r²SCAN+rVV10 run on BeGaAsTe (P2221), (110) surface finished: γ_surf = 0.69 J/m^2
r²SCAN+rVV10 run on SrAl₂Si₃S₁₀ (P4/mcc) finished: shear elastic modulus = 18 GPa, modulus of elasticity = 43 GPa